Calculated properties

We ran r²SCAN ΔSCF on r²SCAN+rVV10 geometries on a surface Ti atom (bonded to 5 N, and to N of the adsorbate; 0.1 Å above the adsorbate-free surface's top heavy atom) beside intact adsorbed pyridine on clean TiN(100) (coverage 0.86 per nm²) (remark: its lab check passed, but had no case like this) and found that its XPS chemical shift of Ti 2p3/2 from the substrate component is 0.40 eV, its Ti 2p3/2 initial-state shift vs. the substrate line is 0.43 eV and its relaxation contribution to the Ti 2p3/2 chemical shift with respect to the substrate peak is -0.03 eV.